Simulation summary

1. B2C2LiSc (Cmc21): r2SCAN density 3.22 g/cm^3, decomposition energy (negative if stable) 86 meV per atom, E$_{coh}$ per atom 6.03 eV/atom, electronic DOS g(E$_F$) 0.15 per eV per atom
2. BeLiSb (F$\bar{4}$3m), temperature: 300, grain: 50: r2SCAN maximum directional lattice thermal conductivity at 300 K from the Boltzmann transport equation with r2SCAN 10.11 W/(m·K), minimum principal component of κ$_{ph}$(300 K) from the BTE at the r²SCAN level 10.11 W/(m·K), lattice thermal conductivity anisotropy ratio κ$_{max}$/κ$_{min}$ at 300 K (BTE, r2SCAN) 1.00, r2SCAN-BTE orientationally averaged lattice thermal conductivity at 300 K in the isotopically pure limit 10.28 W/(m·K), mean phonon Γ/ω at 300 K (r2SCAN BTE) 1.8 %, Λ$_{50}$ at 300 K (phonon BTE, r2SCAN) 45.9 nm